Computed values

Hf on Si's site in β-Si3N4 [P63/m] (in the growth that favours it most, with chemical potentials relative to the elements of -2.99 eV for Hf and -1.6 eV for Si) was studied in r2SCAN with HSE06 band edges (remark: not checked against measurements), where its ΔEf(q = 0) with the Fermi energy at the VBM equals 1.86 eV, its ΔEf(q = -1) with the Fermi energy at the VBM equals 6.65 eV, its ΔEf(q = -2) with the Fermi energy at the VBM equals 11.78 eV and its defect formation energy E^f for a mid-gap Fermi level equals 1.86 eV.
Within RPBE + a Boltzmann size-effect model, L12 ScRh3 (single-crystalline, specularity parameter p = 0, average over crystal orientations) (remark: not checked against measurements; its bulk resistivity comes from a calculation that missed its lab check) is found to have an electrical resistivity as a 5 nm thin film at 295 K of 24.2 μΩ cm, an electrical resistivity as a 10 nm thin film at 295 K of 20.2 μΩ cm, an electrical resistivity as a 20 nm thin film at 295 K of 18.1 μΩ cm and an electrical resistivity as a 50 nm thin film at 295 K of 16.9 μΩ cm.
Within one-shot HSE06 on r2SCAN+rVV10 orbitals and geometries, a vacuum-separated Hf0.5Zr0.5O2 (010) slab containing 3 cation layers and constructed from the monoclinic structure (space group P21/c) (layered order with Hf and Zr each on every other plane, no surface passivation) (remark: not checked against measurements; it may have no barrier to the lower form; only metastable; the k-mesh can miss a band edge) is found to have an electron affinity (EA) from the bulk conduction band minimum, higher-vacuum-level face of 3.16 eV and an electron affinity E_vac − EC (bulk EC, lower of the two faces' vacuum levels) of 2.79 eV.
Within ωB97M-V//ωB97X-D3(BJ), gaseous AlMe(NHtBu) (name: (tert-butylamido)(methyl)aluminium) is found to have an Al 3p contribution to the orbital from which the electron is removed in vertical ionisation of 36 %, an Al 3s contribution to the orbital from which the electron is removed in vertical ionisation of 34 %, a C 2p contribution to the orbital from which the electron is removed in vertical ionisation of 11 %, a H 1s contribution to the orbital from which the electron is removed in vertical ionisation of 5 %, a fraction of the orbital vacated by vertical ionization not spanned by the occupied free-atom shells of 7 % and an rms radius of the orbital vacated by ionization without geometry relaxation of 1.8 Å.
orthorhombic Rh2Si [Pnma, No. 62] (single-crystalline, (100) top surface, in-plane current with I ⟂ [010], specularity parameter p = 0 at all surfaces) was studied in r2SCAN + a Boltzmann size-effect model (remark: not checked against measurements; its bulk resistivity comes from a calculation that missed its lab check), where its resistivity of a 5 nm wide square wire at 295 K equals 60.1 μΩ cm, its resistivity of a 10 nm wide square wire at 295 K equals 50.7 μΩ cm and its resistivity of a 20 nm wide square wire at 295 K equals 46.3 μΩ cm.
Within r²SCAN, an In atom (neighbours O at 2.13, 2.17, 2.18, 2.21, 2.21 and 2.24 Å; nearest metal Zn at 2.96 Å; 4.85 Å from the defect) at an O vacancy (charge +1; the missing O was bonded to 1 In and 3 Zn; nearest metals In at 2.2 Å, Zn at 2.2 Å, Zn at 2.3 Å, Zn at 2.5 Å and Zn at 3.7 Å) in amorphous In-Ga-Zn oxide (In:Ga:Zn = 2:1:2) (remark: a learned potential made the glass; it may ionize in a larger cell; this form is never the stable one in HSE06) is found to have a s-like net spin within the atom's PAW radius of 0.004 electrons, a np↑ − np↓ within the atomic PAW sphere of 0.000 electrons and a net spin of d character in the atom's projector augmented-wave sphere of 0.000 electrons.
The reaction Al (adatom) + Ga (top layer) → Al (top layer) + Ga (adatom) (an adatom's exchange into the top layer) on clean GaAs(110) (1.35 nm² cell) was studied in r2SCAN+rVV10 (remark: not checked against measurements), where its forward activation energy equals 0.89 eV and its ΔE‡_rev (referenced to an intermediate) equals 1.48 eV.
the dissociative attachment process e + YOCl → O⁻ + YCl in the gas phase was studied in B2GP-PLYP-D3(BJ)//ωB97X-D3(BJ) (remark: not checked against measurements), where its 0 K thermochemical threshold energy equals 5.21 eV.